DFT results

NaCaSb (space group P4/nmm) / LDA / conduction-band effective mass 0.43 m₀
Se (elemental selenium) (space group P3121), uniaxial [11-20] strain of +2% / LDA / conduction-band effective mass 0.07 m₀
NaLaS2 (sodium lanthanum disulfide) (space group R-3m), keeping the NaLuS2 lattice / revPBE / conduction-band effective mass 0.53 m₀
NaGeNO (space group Pca21) / GGA-PBEsol / conduction-band effective mass 0.33 m₀
PbSiC2 (space group P3m1) / r²SCAN / conduction-band effective mass 0.15 m₀
SnZrSe4 (space group I-4), +1% biaxial strain in the (001) plane / GGA-PBE / conduction-band effective mass 0.71 m₀
ordered Ge0.5Si0.5O2 (space group F-43m), at 5 gigapascals / PBE+SOC / conduction-band effective mass 0.51 m₀
BaAu2O4 (space group I41/a) / PW91 / conduction-band effective mass 2.37 m₀
AgCu7O4 (space group R-3m) / PBE+D3(BJ) / conduction-band effective mass 1.10 m₀
Cd4Mg2SeS5 (space group P3m1) / LDA / conduction-band effective mass 0.15 m₀
CdMgPF (space group P-6m2) / LDA / conduction-band effective mass 0.21 m₀
MgCr2O4 (magnesium chromite) (space group Fd-3m), -2.4% uniaxial deformation along [111], cell otherwise fixed / GGA-PBEsol (remark: not the ground state) / conduction-band effective mass 0.97 m₀